RPBE on rescaled r²SCAN geometries predicts that a freestanding nanowire (growth direction [110], diameter 0.79 nm) of cubic OsSi (Pm-3m, No. 221) (16 atoms per repeat, as Os8Si8) has a Fermi-level DOS per atom of 0.766 states/(eV atom).

DFT-r2SCAN gives a free-standing (110) slab, 1.13 nm thick, of cubic CoSi2 (Fm-3m, No. 225) (6 atomic layers, with 5 N atoms/nm² adsorbed in an ordered layer on the top face) (remark: the adsorbed layer is unstable against desorbing as molecules) a N(EF) per atom of the conductor of 0.412 states/(eV atom).

LDA on PBEsol geometries gives Ti randomly substituted for W in hexagonal WC (P-6m2, No. 187) (2.9 per 100 lattice sites, or 6% of the W sites) a Fermi-level DOS per atom of 0.23 states/(eV atom).

PBEsol on rescaled r²SCAN geometries gives a free-standing (100) slab, 1.86 nm thick, of cubic ScAl (Pm-3m, No. 221) (11 atomic layers, both faces Al-terminated) a Fermi-level DOS per atom of 0.429 states/(eV atom).

DFT-PBEsol predicts that Si randomly substituted for Zr in cubic ZrN (Fm-3m, No. 225) (5.8 per 100 lattice sites, or 12% of the Zr sites) has a Fermi-level DOS per atom of 0.32 states/(eV atom).

RPBE on rescaled r²SCAN geometries gives a freestanding nanowire (growth direction [110], diameter 0.8 nm) of cubic HfN (Fm-3m, No. 225) (14 atoms per repeat, as Hf7N7) (remark: another spin state competes) a Fermi-level DOS per atom of 0.514 states/(eV atom).

LDA on PBEsol geometries predicts that Ru24W36N40 as a non-crystalline solid (melt-quenched) (remark: a learned potential made the glass) has a g(EF) of 0.48 states/(eV atom).

DFT-r2SCAN predicts that a free-standing 2.95 nm thick (110) film of TiAl (P4/mmm) (indices of the four-atom cell, 21 atomic layers, both faces Al-terminated) (remark: magnetic here, unlike the bulk, perhaps spuriously; functionals differ widely on its moments) has a Fermi-level DOS per atom of 0.647 states/(eV atom).

r²SCAN on PBEsol geometries gives Ti72Si18C10 as a non-crystalline solid (melt-quenched) (remark: a learned potential made the glass) a g(EF) of 0.87 states/(eV atom).

LDA on PBEsol geometries gives Si randomly substituted for Al in cubic IrAl (Pm-3m, No. 221) (2.8 per 100 lattice sites, or 6% of the Al sites) a Fermi-level DOS per atom of 0.39 states/(eV atom).

RPBE on rescaled r²SCAN geometries gives a free-standing 1.11 nm thick (10-10) film of Ni2Al3 (P-3m1) (10 atomic layers, both faces Al-terminated) a Fermi-level DOS per atom of 0.277 states/(eV atom).

LDA on PBEsol geometries gives randomly placed Ge atoms on Al sites in RuAl (Pm-3m) (11.8 per 100 lattice sites, or 24% of the Al sites) a Fermi-level DOS per atom of 0.72 states/(eV atom).

RPBE on rescaled r²SCAN geometries predicts that a free-standing 0.77 nm diameter [111] nanowire of Nb3Al (Pm-3n) (24 atoms per repeat, as Al6Nb18) (remark: functionals differ widely on its moments) has a Fermi-level DOS per atom of 1.27 states/(eV atom).

LDA on PBEsol geometries predicts that amorphous Ru30Al45C25 (melt-quenched) (remark: some light atoms bonded to each other; not fully relaxed; a learned potential made the glass) has a g(EF) of 0.33 states/(eV atom).

LDA on PBEsol geometries predicts that Hf randomly substituted for Sc in cubic Al3Sc (Pm-3m, No. 221) (12.0 per 100 lattice sites, or 48% of the Sc sites) has a Fermi-level DOS per atom of 0.31 states/(eV atom).

DFT-PBEsol gives randomly placed Lu atoms on Si sites in LuSi (Cmcm) (6.2 per 100 lattice sites, or 12% of the Si sites) (remark: many defects may have changed form on relaxing; a cell changed shape, which a film might not allow) a Fermi-level DOS per atom of 0.59 states/(eV atom).

PBEsol on rescaled r²SCAN geometries gives a freestanding nanowire (growth direction [110], diameter 2 nm) of tetragonal MoSi2 (I4/mmm, No. 139) (106 atoms per repeat, as Mo36Si70) (remark: functionals differ widely on its moments; its moments gain little, and may vanish with more k-points) a Fermi-level DOS per atom of 0.414 states/(eV atom).

DFT-PBEsol predicts that a free-standing 1.13 nm thick (111) film of Pt (Fm-3m) (5 atomic layers, with 7.5 H atoms/nm² adsorbed in an ordered layer on the top face) has a N(EF) per atom of the conductor of 2.46 states/(eV atom).

RPBE on rescaled r²SCAN geometries predicts that a free-standing 5.05 nm thick (110) film of RhAl (Pm-3m) (24 atomic layers) has a Fermi-level DOS per atom of 0.271 states/(eV atom).

RPBE on rescaled r²SCAN geometries predicts that a free-standing (100) slab, 1.1 nm thick, of cubic AuAl2 (Fm-3m, No. 225) (7 atomic layers, both faces Al-terminated) has a Fermi-level DOS per atom of 0.396 states/(eV atom).

PBEsol + non-self-consistent spin-orbit coupling on rescaled r²SCAN geometries predicts that a free-standing 0.43 nm diameter [111] nanowire of TaC (Fm-3m) (10 atoms per repeat, as Ta5C5) (remark: partly reconstructed from the ideal cut; run without spin, though it may be magnetic) has a Fermi-level DOS per atom of 0.330 states/(eV atom).

DFT-PBEsol gives disorder due to antisite defects in cubic Cr3Si (Pm-3n, No. 223) (long-range order parameter 0.75, where 1 is ordered and 0 random, begun with parallel moments) a Fermi-level DOS per atom of 0.79 states/(eV atom) and an E − E_perfect per atom of 0.126 eV per atom.

r²SCAN on PBEsol geometries predicts that antisite disorder in TiSi (Pnma) (long-range order parameter 0.75, where 1 is ordered and 0 random, begun with parallel moments) (remark: the lattice partly rebuilt itself on relaxing; a cell changed shape, which a film might not allow; this functional tends to overestimate metals' moments; relaxed without spin) has a Fermi-level DOS per atom of 0.54 states/(eV atom) and an E − E_perfect per atom of 0.303 eV per atom.

DFT-r2SCAN gives a free-standing (111) slab, 0.71 nm thick, of cubic Ag (Fm-3m, No. 225) (3 atomic layers, with 6.9 F atoms/nm² adsorbed in an ordered layer on the top face) a N(EF) per atom of the conductor of 0.245 states/(eV atom).

DFT-PBEsol predicts that randomly placed As atoms on Rh sites in Rh (Fm-3m) (2.9 per 100 lattice sites) has a Fermi-level DOS per atom of 1.2 states/(eV atom).

LDA on PBEsol geometries predicts that randomly distributed C interstitials in tetragonal Al3Ti (I4/mmm, No. 139) (D022 structure, 6.2 per 100 lattice sites) has a Fermi-level DOS per atom of 0.35 states/(eV atom).

RPBE on rescaled PBEsol geometries predicts that a free-standing (110) slab, 0.49 nm thick, of cubic Ni (Fm-3m, No. 225) (4 atomic layers) has a Fermi-level DOS per atom of 1.98 states/(eV atom).

PBEsol on rescaled r²SCAN geometries gives a free-standing 1.24 nm thick (111) film of NiSi2 (Fm-3m) (12 atomic layers, both faces Si-terminated and cut 0.78 Å above the next Ni layer, with 8 N atoms/nm² adsorbed in an ordered layer on the top face) a N(EF) per atom of the conductor of 0.224 states/(eV atom).

RPBE on rescaled r²SCAN geometries gives a free-standing 0.95 nm diameter [001] nanowire of TiSi2 (Cmcm) (18 atoms per repeat, as Ti6Si12) (remark: its moments gain little, and may vanish with more k-points) a Fermi-level DOS per atom of 0.490 states/(eV atom).

PBEsol on rescaled r²SCAN geometries predicts that a free-standing (110) slab, 5.06 nm thick, of cubic NiAl (Pm-3m, No. 221) (25 atomic layers) has a Fermi-level DOS per atom of 0.411 states/(eV atom).

PBEsol on rescaled r²SCAN geometries gives a free-standing 0.2 nm thick (010) film of Ru2Si (Pnma) (1 atomic layer) a Fermi-level DOS per atom of 1.07 states/(eV atom).

DFT-PBEsol gives disorder due to antisite defects in orthorhombic YSi (Cmcm, No. 63) (long-range order parameter 0.75, where 1 is ordered and 0 random) (remark: the lattice partly rebuilt itself on relaxing; a cell changed shape, which a film might not allow) a Fermi-level DOS per atom of 0.63 states/(eV atom) and an E − E_perfect per atom of 0.271 eV per atom.